kalsilite AlKSiO₄ (space group P31c, No. 159) / r2SCAN / electron density of states mass 0.50 m_e / effective density of conduction states at 300 K 8.9e+18 per cm³ / distance to the next conduction band 1.93 eV / hole mass 2.8 m_e / hole density of states mass 5.8 m_e / effective density of valence states at 300 K 3.5e+20 per cm³
monoclinic SbPF₆ (space group Pm, No. 6) / r2SCAN+rVV10 / electron density of states mass 2.8 m_e / effective density of conduction states at 300 K 1.1e+20 per cm³ / distance to the next conduction band 1.20 eV / hole mass 3.5 m_e / hole density of states mass 6.0 m_e / effective density of valence states at 300 K 3.7e+20 per cm³
BaRhSbO6 (space group P312) / r2SCAN / electron density of states mass 25 m_e / effective density of conduction states at 300 K 3.2e+21 per cm³ / distance to the next conduction band of its spin 0.00 eV / hole mass 3.4 m_e / hole density of states mass 5.3 m_e / effective density of valence states at 300 K 3.1e+20 per cm³
8H-SiC / r2SCAN / electron density of states mass 0.88 m_e / effective density of conduction states at 300 K 2.1e+19 per cm³ / distance to the next conduction band 0.08 eV / hole mass 1.2 m_e / hole density of states mass 2.4 m_e / effective density of valence states at 300 K 9.3e+19 per cm³; vs measured: SiC (6H, P63mc): hole mass 1 m_e
orthorhombic PdCs₂I₂Br₂ (space group Pmm2, No. 25) / r2SCAN+rVV10 / electron density of states mass 1.5 m_e / effective density of conduction states at 300 K 4.6e+19 per cm³ / distance to the next conduction band 3.54 eV / hole mass 2.2 m_e / hole density of states mass 3.7 m_e / effective density of valence states at 300 K 1.8e+20 per cm³
C6H10O (space group P212121) / r2SCAN+rVV10 / electron density of states mass 11 m_e / effective density of conduction states at 300 K 9.5e+20 per cm³ / distance to the next conduction band 0.00 eV / hole mass 5.6 m_e / hole density of states mass 9.2 m_e / effective density of valence states at 300 K 7e+20 per cm³
tetragonal PaCs₃S₈ (space group I4̄2m, No. 121) / r2SCAN+rVV10 / electron density of states mass 14 m_e / effective density of conduction states at 300 K 1.4e+21 per cm³ / distance to the next conduction band 0.00 eV / hole mass 2.0 m_e / hole density of states mass 2.9 m_e / effective density of valence states at 300 K 1.3e+20 per cm³
tetragonal SnTl₂CdPo₄ (space group I4̄2m, No. 121) / r2SCAN+rVV10 / electron density of states mass 0.35 m_e / effective density of conduction states at 300 K 5.3e+18 per cm³ / distance to the next conduction band 1.81 eV / hole mass 0.36 m_e / hole density of states mass 0.43 m_e / effective density of valence states at 300 K 7e+18 per cm³